First-principles data

PET-MAD-S 1.6 (machine-learned potential) predicts that Be4CdS5 (R3m) has a formation energy of -1.1 eV/atom.
LDA gives ZnSn2CdO4 (Imm2) a formation energy of -1.2 eV/atom.
PW91 predicts that Al2ScYO6 (P2_1/c) (remark: doubtful: it includes the strain energy of another functional's geometry) has a formation energy of -3.2 eV/atom.
MACE-MPA-0 (machine-learned potential) gives MnTiAsP (P3m1) a formation energy of -0.7 eV/atom.
PET-OMat-S (machine-learned potential) predicts that VWS4 (P-6m2) (remark: doubtful: it includes the strain energy of another functional's geometry) has a formation energy of -0.8 eV/atom.
PBEsol gives La2PdCoSi4 (Amm2) a formation energy of -0.8 eV/atom.
PBEsol predicts that ordered CdS0.5Se0.5 (P3m1) has a formation energy of -0.6 eV/atom.
optB88-vdW predicts that ordered MoS1.25Se0.75 (P3m1) (remark: doubtful: it includes the strain energy of another functional's geometry) has a formation energy of -0.9 eV/atom.
MACE-MPA-0 (machine-learned potential) gives Al9WTaTi (Fmm2) a formation energy of -0.3 eV/atom.
PBEsol gives PtOTe (P3m1) (remark: doubtful: it includes the strain energy of another functional's geometry) a formation energy of -0.2 eV/atom.
PBE gives SiSn (P63mc) a formation energy of 0.2 eV/atom.
r2SCAN gives NbN (Fm-3m) a formation energy of -1.1 eV/atom. Experimentally, NbN (phase not stated) has a formation enthalpy of -56.2 kcal/mol (298 K).
PBE+D3(BJ) gives W3NbS7Se (Pm) a formation energy of -1.0 eV/atom.
r2SCAN predicts that PbCdSe2 (P4mm) (remark: doubtful: it includes the strain energy of another functional's geometry) has a formation energy of -0.4 eV/atom.
PBE gives Sn2SSe (R-3m) a formation energy of -0.4 eV/atom.
LDA predicts that CaP6 (Pm-3m) has a formation energy of 0.6 eV/atom.
PBEsol predicts that NbTaO5 (Pm) has a formation energy of -2.8 eV/atom.
r2SCAN gives BaTiO2Te (I4mm) (remark: doubtful: it includes the strain energy of another functional's geometry) a formation energy of -2.3 eV/atom.
PBE gives ScAlO3 (scandium aluminate) (R3) (ordered, space group R3, 71% unlike pairs) (remark: doubtful: it includes the strain energy of another functional's geometry) a formation energy of -3.2 eV/atom.
PBEsol gives Al4NiRu (R-3m) a formation energy of -0.3 eV/atom.
LDA predicts that AlSb (aluminum antimonide) (Pa-3) has a formation energy of -0.1 eV/atom. In experiments on AlSb (cubic, F-43m), the formation enthalpy is -50.2 kJ/mol (298 K).
MACE-MPA-0 (machine-learned potential) gives NiCoFe2B4 (Pm) a formation energy of -0.3 eV/atom.
r2SCAN gives WNa2Se4 (P-62m) (remark: doubtful: it includes the strain energy of another functional's geometry) a formation energy of -0.7 eV/atom.
r2SCAN predicts that GeCPb6 (Cm) has a formation energy of 0.4 eV/atom.